Simulation summary

## Sc4In2GaN7 [I4mm, No. 107]
DFT (LDA) results
remark: doubtful: it includes the strain energy of another functional's geometry
formation energy: -1.37 eV per atom

## LiBrF6 [R-3m]
DFT (LDA) results
formation energy: -1.51 eV per atom

## MoNb2WSe8 [Pmm2]
rev-vdW-DF2 results
density of states within about 0.4 eV of the Fermi level: 0.553 states/eV per atom

## CH8N4O4S [P-1, No. 2], at a pressure of 1.5 GPa
r²SCAN+D3(BJ) results
remark: doubtful
electron effective mass: 4.65 electron masses